Computed values

compound, case, theory, remark, "largest displacement of a host atom (in the cell, from all its F atoms together) [Å]", "strain energy of the host lattice (in the cell, from all its F atoms together) [eV]"
F* on Si-terminated Mo3Si(110), "adsorbate density 10.3 F nm⁻² (7/cell), lowest-energy position of the weakest-bound atom, remaining adsorbates on the surface", rev-vdW-DF2, "metastable, as a structure with another adatom moved lies lower", 0.38, 1.52